Calculated properties

[r2SCAN+SOC] ZrTi5C6 in #164, substitutional vanadium impurity at the titanium site (site 1 of 3), 20% V: density of states within about 0.4 eV of the Fermi level = 0.224 states/eV per atom
[HSE06] L12-ordered CoPt3: density of states within about 0.4 eV of the Fermi level = 0.521 states/eV per atom, spin polarisation near the Fermi level = 0.90 %, largest spin moment on one atom = 2.458 μB; vs experiment: ordered moment = 1.64 μB (L1_2 ordered, for Co, bulk, chemically ordered, polarized neutron scattering)
[r2SCAN] V4AgTe8 in I-4m2, Se substituting for Te (4-fold site), 1 in 16: density of states within about 0.4 eV of the Fermi level = 0.493 states/eV per atom, spin polarisation near the Fermi level = 39.22 %, net spin moment of the cell = 13.76 μB, largest spin moment on one atom = 1.941 μB
[PBEsol] Sc3CoAg2 in Cmmm: density of states within about 0.4 eV of the Fermi level = 0.775 states/eV per atom
[PBEsol] Cu2HgSnSe2Te2 in #42: density of states within about 0.4 eV of the Fermi level = 0.173 states/eV per atom
[WC] cubic Laves phase YCo2 in #227: density of states within about 0.4 eV of the Fermi level = 1.281 states/eV per atom, spin polarisation near the Fermi level = -42.37 %, largest spin moment on one atom = 0.921 μB
[r2SCAN] InBi in P4/nmm, Co substituting for In, 1 in 16 (remark: doubtful: it relaxed to a cell whose proportions differ from the given one's by over 8%): density of states within about 0.4 eV of the Fermi level = 0.409 states/eV per atom
[PBEsol] Ir2Cu3Al5 in #12, substitutional silver impurity at the copper site (10-fold site), 1 in 12: density of states within about 0.4 eV of the Fermi level = 0.309 states/eV per atom
[r2SCAN+rVV10] FeIrGa in #189: density of states within about 0.4 eV of the Fermi level = 0.431 states/eV per atom, spin polarisation near the Fermi level = -25.59 %, largest spin moment on one atom = 3.233 μB
[TM] HfTiSb in #129, substitutional tin impurity at the antimony site, 1 in 8: density of states within about 0.4 eV of the Fermi level = 0.647 states/eV per atom
[WC] Hf2Nb16C15 in P1, close pair: density of states within about 0.4 eV of the Fermi level = 0.313 states/eV per atom
[HSE06] LuCuSi in #194, substitutional yttrium impurity at the lutetium site, 1 in 8: density of states within about 0.4 eV of the Fermi level = 0.236 states/eV per atom
[HSE06] YSc2ZrSb2 in #107, neutral yttrium monovacancy, 30-atom cell: density of states within about 0.4 eV of the Fermi level = 0.753 states/eV per atom
[PBEsol] ScInAl in P-6m2, neutral Al vacancy, 36-atom cell: density of states within about 0.4 eV of the Fermi level = 0.490 states/eV per atom
[LDA] ZrWGe in Pnma, neutral He interstitial, 24-atom cell: density of states within about 0.4 eV of the Fermi level = 0.442 states/eV per atom
[r2SCAN] Co5NiGa6 in #65: density of states within about 0.4 eV of the Fermi level = 0.429 states/eV per atom, spin polarisation near the Fermi level = 16.56 %, largest spin moment on one atom = 0.779 μB